Simulation summary

With HSE06//r2SCAN+rVV10, we obtain for the removal of one surface atom as SnBr4(g) on originally bare rutile-type SnO2(110) slab with 2.3 O nm⁻² removed and 2 Br added in place of each (in-plane supercell area: 1.29 nm2) (remark: not checked against measurements; an upper bound; sensitive to the slab's thickness) a minimum removal energy over the sites sampled, any ligands coming from the surface of 6.79 eV.

With r2SCAN+rVV10, we obtain for initially bare tetragonal SrTiO3(001), SrO-ended, after replacing 9.9 O per nm² by 2 F each (1.21 nm² cell) (remark: a rebuilt layer, which a real surface needn't reach) an avg. Bader partial charge, added F on 3 Sr of -0.86 e and a d_F-Sr (avg.), added F bound to 3 Sr of 2.484 Å.

With r2SCAN meta-GGA, we obtain for a Ga atom (bonded to 4 O; 3.70 Å from the defect) at an O vacancy holding two H (charge +2; as one H on metal and a hydroxyl; the missing O was bonded to 3 Ga; nearest metals Ga at 1.9 Å, Ga at 2.0 Å, Ga at 2.4 Å, In at 3.3 Å and Ga at 3.3 Å) in amorphous In-Ga oxide (In:Ga = 1:1) (remark: such values missed their lab check; a learned potential made the glass) a NQCC C_Q for Ga-71 of 18.8 MHz and an EFG asymmetry parameter η of 0.51.

Calculations on the CsCl-type RuAl Σ3 (111)[1-10] symmetric tilt boundary with Zn replacing Al (solute coverage of 3.24 nm⁻²) with r2SCAN + Landauer transport (remark: this method missed its lab check on pure metals' clean boundaries; may not be converged) yield a segregation-induced change in GB specific resistance of -0.080 fΩ m², an areal resistance of 1.42 fΩ m², a mean electron reflection probability of 66.4 % and a ballistic Landauer conductance per unit area of 0.4665 ×10¹⁵ S/m².

With optB88-vdW//rev-vdW-DF2, we obtain for cleavage of WBr5* into WBr4* + Br* on a tetragonal WSi2(112) slab terminated by Si and pre-covered by 4.8 CH3 per nm² (periodic surface cell of 1.24 square nanometres) (remark: the same calculation in rev-vdW-DF2 missed its lab check on clean surfaces' barriers; the surface itself rearranges; the layer rearranges into a higher form than its reference, and a lower one may exist; any barrier to entering the layer is left out) a transition-state energy relative to the gas-phase reactant of -0.55 eV.

Calculations on Ag incorporated on the Zn sublattice neighboring an interstitial H atom in sphalerite (zinc sulphide) (charge 0, C3v symmetry, local vibrational mode: the 2nd highest of 4, a bend or wag of H across its bond to S, 2-fold degenerate) with r2SCAN meta-GGA yield a fraction of the mode's kinetic energy localized on the defect's H atom of 0.92 and a fraction of the mode's kinetic energy on one S atom 1.37 Å from the defect H atom of 0.06.

Calculations on Pt incorporated on the Si sublattice in 3C-silicon carbide (F-43m, #216) (3C polytype, charge +1, spin 1/2, about C1 symmetry, nucleus: Si with 4 C at 1.88 to 1.90 Å, 3.15 Å from the atom with the most spin) with HSE06 hybrid DFT (remark: the isotropic part lacks core polarization) yield a ²⁹Si A-tensor principal component of least magnitude of -14.8 MHz, a ²⁹Si hyperfine parameter A2 (principal values ordered by magnitude) of -15.0 MHz and a largest-magnitude principal component of A(²⁹Si) of -19.4 MHz.

Calculations on a regular Sn-Al bond with added 2 F near the interface of amorphous Al2O3 on SnO(001) (0.7 Å into the SnO from interface 1) with r2SCAN+rVV10 (remark: one site in one model; not checked against measurements) yield a binding energy (positive if bound) relative to 2 separate atoms of interstitial F 5.5 Å into the SnO (Fermi level at the VBM of SnO) of 2.11 eV, a binding energy (positive if bound) relative to 2 separate atoms of interstitial F 5.5 Å into the SnO (Fermi level at mid-gap of SnO) of 2.11 eV and a binding energy (positive if bound) relative to 2 separate atoms of interstitial F 5.5 Å into the SnO (Fermi level at the CBM of SnO) of 2.11 eV.

With r2SCAN meta-GGA, we obtain for a 3C-SiC crystal (F-43m) with 1.5×10²¹ manganese atoms per cubic centimeter incorporated on 3.12% of its carbon sites (periodic array of neutral dopants, at the undoped r2SCAN lattice, second-lowest competing form, site symmetry -43m) (remark: not checked against measurements) an energy relative to the preferred form with site symmetry m of 1.15 eV, a ⟨dNN⟩ around Mn of 2.145 Å, an off-site displacement of the manganese atom of 0.00 Å and a magnetic moment per dopant atom of 1.06 μ_B.

Calculations on Zr(CH3O)(CH3) on Al-terminated D0₂₃-ZrAl3(110) with rev-vdW-DF2 yield a net Bader charge of the adsorbate of 0.17 e, a ΔΦ (after minus before adsorption) at one adsorbate per 1.47 nm² of -0.37 eV and a harmonic ν_max of the adsorbate of 2975 1/cm.

Calculations on gaseous SiMeBr2 (name: dibromo(methyl)silicon) with G0W0@ωB97X-D3(BJ)//ωB97X-D3(BJ) (remark: not checked against measurements) yield a binding energy of occupied level 13, counted from the highest, with levels of like energy grouped of 24.1 eV and a binding energy of occupied level 14, counted from the highest, with levels of like energy grouped of 24.7 eV.

Calculations on the band of the C-C stretch of CH bonded to two C and Ru (mixed with the bend of CH bonded to two C and Ru; the higher in wavenumber of 2 such; 2 modes per cell) at the reacting site after the step N-H* + RuCp2 → N-Ru(C5H5)* + CpH on (0001) face of beta-Si3N4 carrying 6.0 NH2 sites and 6.0 NH sites per nm² (slab model with a cell area of 1.5 nm²) with DFT (PBEsol) (remark: such values missed their lab check in r2SCAN+rVV10; the product may have lower forms) yield an intensity-weighted mean harmonic frequency of 1351 1/cm.

Calculations on a freestanding 2.94 nm (0001) film of ditantalum nitride (P-3m1, #164) (atomic layers: 18, termination: Ta on N (both faces), unrelaxed first interlayer spacing: 1.26 Å, temperature: 300 K, current direction: [11-20]) with PBEsol + non-self-consistent spin-orbit coupling on rescaled r2SCAN geometries (remark: not checked against measurements) yield a ballistic Landauer conductance per width of 20.2 G₀/nm, a ballistic conductance per unit cross-sectional area of 0.535 ×10¹⁵ S/m², a ballistic conductance per unit area relative to bulk of 0.816 and a ratio of electrical conductivity to that of the bulk for a common constant relaxation time of 0.607.

With HSE06-D3(BJ)//r2SCAN+rVV10, we obtain for the etch step (*Ge)(*Si)(*SiCl)GeCl + Cl(g) → (*Si)(*SiCl)GeCl2 + *Ge• (Cl• breaking the Ge-Ge back bond) on Si0.5Ge0.5(100)-(2×1), with one Cl on each dimer atom (at a site where one Ge atom starts bonded to Cl at 2.16, Si at 2.41, Si at 2.47, Ge at 2.44 Å, 1.22 nm² cell) (remark: this method missed its lab check on barriers; its electronic state is in doubt; one random arrangement of the alloy; other bonds change too; semilocal DFT tends to lower or remove radicals' barriers; the saddle may be that of another motion; without the halogen atom's spin-orbit coupling) an apparent activation barrier relative to the separated reactants of -0.21 eV.

Calculations on the reaction AlH(CH3)2* → AlH(CH3)* + CH3* on Al-terminated θ-CuAl2(001) precovered with 2.2 Me-amd per nm² (1.83 nm² cell, Me-amd: N,N'-dimethylacetamidinate) with r2SCAN+rVV10//rev-vdW-DF2 (remark: this method puts whole depositions too far uphill; the layer has a lower arrangement that the search missed) yield an energy change of the surface reaction, each species adsorbed on its own of 0.32 eV.

Calculations on a Ga atom (bonded to 6 O; to 5 O without the defect; 3.26 Å from the defect) at an O vacancy (charge +2; the missing O was bonded to 2 Ga and 1 Zn; nearest metals Zn at 1.6 Å, Ga at 2.2 Å, Ga at 2.6 Å, Zn at 3.2 Å and Ga at 3.3 Å) in amorphous gallium zinc oxide with an atomic Ga:Zn ratio of 1:1 with r2SCAN meta-GGA (remark: such values missed their lab check; a learned potential made the glass; includes a lasting rearrangement of the glass) yield a NQCC C_Q for Ga-71 of 20.8 MHz and an EFG asymmetry parameter η of 0.48.